| Compound | Space group | System | Theory | Computed lowest direct bandgap [eV] |
|---|---|---|---|---|
| Ba₂ZrTiO₆ | No. 123 | at 8 GPa | HSE06 | 3.907 |
| Sc₅AlIn₂N₈ | No. 3 | -2.25% biaxial strain in the (001) plane, other dimensions held | PBEsol | 1.217 |